Hf2Rh6C in Fm-3m by r2SCAN -> electrical resistivity at 300 K 21.0 μΩ cm
PtCd5 in P-62m by PBEsol -> electrical resistivity at 300 K 7.8 μΩ cm
NiAl7 in Fm-3m by PBEsol -> electrical resistivity at 300 K 10.1 μΩ cm
AgAl3 in Cmcm, orthorhombic by r2SCAN -> electrical resistivity at 300 K 6.7 μΩ cm
niobium trialuminide in Pm-3m, cubic by PBEsol -> electrical resistivity at 300 K 28.8 μΩ cm [observed: NbAl3 (I4/mmm): resistivity 49 μΩ cm (293 K)]
La2PtSe in R-3m, rhombohedral by r2SCAN -> electrical resistivity at 300 K 61.9 μΩ cm
SrMg3Cd2 in P6/mmm, hexagonal by r2SCAN -> electrical resistivity at 300 K 16.1 μΩ cm
Sr2Zn in I4/mcm, tetragonal by PBEsol -> electrical resistivity at 300 K 64.7 μΩ cm